β-Si$_3$N$_4$, Li$_\text{Si}$ by HSE06 hybrid DFT => distance from the Li atom to its nearest neighbour, N (charge -2) 1.87 Å, displacement of the Li atom from the lattice site (charge -2) 0.09 Å
Si$_2$CN$_4$ [Aea2, no. 41], Li$_\text{i}$ by r2SCAN meta-GGA (remark: this charge state isn't settled) => distance from the Li atom to its nearest neighbour, N (charge -1) 1.93 Å, distance from the Li atom to its nearest neighbour, N (charge -2) 2.10 Å, distance from the Li atom to its nearest neighbour, N (charge -3) 2.10 Å